First-principles data

compound  symmetry  case  theory  remark  energy of formation [eV/atom]
ZnHg6Te7  R3m  -  PBEsol  -  -0.17
TiTaW4  F-43m  -  PBEsol  -  0.04
HfTaSnS6  Cm  -  r²SCAN+rVV10  -  -1.20
BaRu2BiP  I4mm  -  PET-OMAD-S (machine-learned potential)  -  -0.54
Al5N3PAs  R3m  -  OFR2  doubtful: it includes the strain energy of another functional's geometry  -0.80
CoCu  C2  -  rSCAN  doubtful: it includes the strain energy of another functional's geometry  0.13
Co7Pb  I4/mmm  -  LDA  doubtful: it includes the strain energy of another functional's geometry  0.28
silver bismuth telluride (AgBiTe2)  R-3m  initial structure: R-3m  MS2  -  -0.14
Mg2NiGa3  R-3m  -  r2SCAN  -  -0.23
RbMnSe2  I-4m2  -  LDA  -  -0.54
ErRu2GaC  Cmcm  -  PBEsol  -  -0.36
YSc4N5  R-3m  -  MACE-MPA-0 (machine-learned potential)  -  -1.88
Ta2Nb3Te4  Cm  -  optPBE-vdW  doubtful: it includes the strain energy of another functional's geometry  -0.19
CsRuO3  P21/c  -  OFR2  not the ground state; doubtful: it includes the strain energy of another functional's geometry  -1.33
CdN4H8Cl2  C2/m  -  r2SCAN  -  -0.43
CdAuP  P63/mmc  -  PBEsol  -  0.12
Rb4AgH5  R-3m  -  r2SCAN  -  -0.02
NiAuPd3Al  P-6m2  -  RPA@r²SCAN  -  -0.28
ScMnNi4  F-43m  -  SevenNet-0 (machine-learned potential)  -  -0.32
ScGe2BiTe5  R3m  -  r²SCAN+rVV10  -  -0.46
Ba2Cu4Sn3Bi  P-4m2  -  LDA  -  -0.36
Ir3Ni2Cu  P4mm  -  vdW-DF-C09  doubtful: it includes the strain energy of another functional's geometry  0.11
C2H7NS  Cc  -  LDA  doubtful: it includes the strain energy of another functional's geometry  -0.32
C6H9N3Se2  P21  -  optB88-vdW  doubtful: it includes the strain energy of another functional's geometry  -0.01